First-principles data

Compound	Symmetry	System	Functional	Remark	Ionization potential [eV]	lab value
alpha-ruthenium tetraphosphide	P21/c, no. 14	(010)-oriented surface, 7.0 Å film	PBEsol	-	5.22	-
Bi2Sb4SeTe8	Cm	sheet, 1 layer	r²SCAN+D3(BJ)	doubtful	5.19	-
SiGe	Cm, no. 8	(010)-oriented surface, 7.9 Å film, hydrogen-capped	rev-vdW-DF2	-	4.72	-
ZrSe2Cl2	-	2D sheet	HISS	-	6.78	-
ScTaCo2Bi2	Pmn21, no. 31	(100)-oriented surface, 8.6 Å film	r²SCAN+rVV10	-	4.24	-
Ba4PbAt4	-	(001) surface slab, about 11 Å thick (on the ordered crystal's own axes)	TASK	-	2.73	-
CrSeBr (chromium selenide bromide)	-	Sb_Se in a sheet, 1 in 12	r²SCAN	doubtful	5.98	-
GeSSe	Pmm2, no. 25	2D sheet, 1 layer	HSE06+D3	doubtful	5.15	-
In2Al3P2As3	C2	(100) surface, 13.6 Å film	HISS	-	5.20	-
In4GaN5	Imm2, no. 44	(100)-oriented surface, 6.9 Å film	SOGGA	-	5.17	-
InAs	P42/mnm	(001) surface, 4.3 Å film	HSEsol	-	5.84	InAs (F-43m): ionisation energy 5.3 eV (photoemission threshold)
PbI2	P3m1	sheet, 3 layers	rVV10	-	6.27	-
Be2HgZnSe4	Cm, no. 8	(010)-oriented surface, 9.7 Å film	HSE06	-	6.13	-
CsAuSe2S	C2/c, no. 15	(001)-oriented surface, 10.6 Å film	optB88-vdW	-	5.03	-
Cs2LaAgI6	P-3m1, no. 164	(10-10)-oriented surface, 7.2 Å film	r²SCAN	-	5.27	-
NaCuF3 (sodium trifluorocuprate)	Pnma, no. 62	(100)-oriented surface, 11.1 Å film	HSE06	-	8.44	-
Ca4N2ClI	R-3m, no. 166	(11-20)-oriented surface, 7.4 Å film	PBEsol	-	3.23	-
La2YCu3O6	C2/m, no. 12	(110)-oriented surface, 3.6 Å film	PBEsol	-	4.05	-
Sn3ZnO4	Amm2, no. 38	2D sheet, 2 layers	rVV10	doubtful	4.57	-
MgCu2In2S5	Cm, no. 8	(010)-oriented surface, 7.9 Å film	PBEsol	-	5.09	-
MgSnP	R-3m, no. 166	(0001)-oriented surface, 9.1 Å film	MGGAC	-	3.59	-
PbN3Br	Pnma, no. 62	(010)-oriented surface, 4.2 Å film	WC	-	6.37	-
TaMo3ReS10	-	W substituting for Mo (site 3 of 3) in a sheet, 1 in 6	r²SCAN	-	5.38	-
Al2B2N3As	Cm	(010) surface, 5.3 Å film	HSE12s+SOC	doubtful: this k-mesh is coarse for a metal	5.71	-
BaTiSe3	P3m1	(11-20) surface, 9.0 Å film	HSE06	-	4.37	-
FeP4 (iron tetraphosphide)	-	(110) surface slab, about 9 Å thick	HSE12	-	6.03	-
ScAg2InO4	P-3m1	(10-10) surface, 11.2 Å film	LDA	-	5.72	-
CdO (cadmium monoxide)	P63/mmc, no. 194	(10-10)-oriented surface, 10.0 Å film	r²SCAN+D4+SOC	-	5.28	-
Rb2MgHF3	Immm, no. 71	(100)-oriented surface, 8.1 Å film	LDA	-	4.58	-
Re2STe3	P-1	sheet, 1 layer	mTASK	-	4.68	-
V2O5 (divanadium pentoxide)	C2/m, no. 12	2D sheet, 1 layer	mBEEF	-	9.35	-
ZrS2	-	Se substituting for S in a sheet, 3.12% Se	PBEsol	-	6.34	-